First-principles data

formula  system  method  remark  direct multiphonon electron capture cross-section at 300 K, charge state 0 [cm²]  direct multiphonon-emission cross section for valence-band hole capture at 300 K, q = -1 [cm²]
beta-carborundum  substitutional cobalt on the silicon site, total magnetization (μB): 3 for q = 0, 4 for q = -1, metastable minimum for q = 0  r2SCAN + one-dimensional multiphonon theory with HSE06 coupling  a lower electronic state was found; the spin is unsure; the carrier changes its orbital on the way; from an extrapolated curve; other routes probably dominate; such values missed their lab check badly, and real capture can be far faster  1.5e-17  1.3e-15